| Crystal | Space group | Functional | Remark | Magnetic moment [Bohr magnetons per atom] |
|---|---|---|---|---|
| Li2YScO4 | I-4m2 | r2SCANh | - | 0.00 |
| Mn2Co2Ga3 | I4/mmm | DFT-r2SCAN | - | 0.00 |
| KCoF4 | Cmc21 | DFT-r2SCAN | - | 0.00 |
| PbNiO3 | R-3 | r2SCAN+U | - | 0.00 |
| ThSnF6 | P2 | DFT-r2SCAN | - | 0.00 |
| Ba3Gd4O9 | R32 | DFT-r2SCAN | - | 0.00 |
| Mn3V2O8 | C2/m | DFT-r2SCAN | - | 1.15 |
| PbSi2O6 | P-31m | HSEsol | - | 0.00 |
| LuNi4BeSb | F-43m | DFT-r2SCAN | - | 0.11 |
| Sr5Sn2As6 | Pbam | r2SCANh | - | 0.00 |
| La2Fe2N5 | P4/mmm | DFT-r2SCAN | - | 0.00 |
| EuGeF6 | R-3m | r2SCAN+rVV10 | the magnetic order is undecided | 0.88 |
| Ta2WOs | P42/mmc | DFT-PBE | - | 0.00 |
| TlAgPdBr6 | R3 | r2SCAN+rVV10 | - | 0.00 |
| SrOsB | P4/mmm | DFT-r2SCAN | - | 0.00 |
| Pm2Ac2AsS2F2 | R-3m | r2SCAN+rVV10 | 4f moments left out | 0.08 |